Computed values

PET-MAD-S 1.6 (machine-learned potential) run on WMo3 (0 1 0) surface (Cmmm, No. 65), 4.5 Å film finished: γ_surf = 3.0 J/m2
r2SCAN meta-GGA run on corundum-type Ti2O3 (0001) surface (R-3c, No. 167), 4.7 Å film (remark: doubtful: it includes the strain energy of another functional's geometry) finished: γ_surf = 1.3 J/m2
DFT (PBEsol) run on L11 NiCu (10-10) surface (R-3m, No. 166), 3.6 Å film finished: γ_surf = 2.3 J/m2
WC run on Li4SiGeO6 (0 1 0) surface (Cm, No. 8), 9.5 Å film (remark: doubtful: it includes the strain energy of another functional's geometry) finished: γ_surf = 0.7 J/m2
PBE+D3(BJ) run on GaBP2 (11-20) surface (P3m1, No. 156), 7.0 Å film finished: γ_surf = 0.7 J/m2
DFT (PBE) run on orthorhombic PtSi (0 0 1) surface, 9.0 Å film finished: γ_surf = 1.4 J/m2
r2SCAN+D3(BJ)-ATM run on ScCu3In2O6 (0 1 0) surface (C2/m, No. 12), 9.8 Å film finished: γ_surf = 1.2 J/m2
r2SCAN meta-GGA run on Al5P3As2 (1 0 0) surface (Imm2, No. 44), 7.9 Å film finished: γ_surf = 0.9 J/m2
PBE+D3(BJ) run on B1 InAs (0 0 1) surface, 16.9 Å film (remark: doubtful: it includes the strain energy of another functional's geometry) finished: γ_surf = 0.6 J/m2; vs measured: InAs (F-43m): surface energy = 0.43 J/m² (single crystal, (110) face, indentation)
DFT (PBEsol) run on AlB2-type NbB2 (11-20) surface (P6/mmm, No. 191), 9.3 Å film finished: γ_surf = 3.0 J/m2
DFT (PBEsol) run on Mg2Zn2S3Se (11-20) surface (P3m1, No. 156), 9.8 Å film finished: γ_surf = 0.5 J/m2
r2SCAN meta-GGA run on Lu2Pd2In (P4/mbm), (100) surface, 3.8 Å film finished: γ_surf = 1.4 J/m2
DFT (PBEsol) run on Mg3Zn2CdO6 (10-10) surface (P31m, No. 157), 14.9 Å film finished: γ_surf = 1.2 J/m2
r2SCAN meta-GGA run on LiAg3Pd2H4 (0 1 0) surface (Amm2, No. 38), 4.6 Å film (remark: doubtful: it includes the strain energy of another functional's geometry) finished: γ_surf = 0.7 J/m2
PET-MAD-S 1.6 (machine-learned potential) run on HgPbSTe (R3m), (11-20) surface, 7.2 Å film finished: γ_surf = 0.1 J/m2
DFT (PBEsol) run on HfZrS4 (0 1 0) surface (P2_1/c, No. 14), 9.4 Å film finished: γ_surf = 0.6 J/m2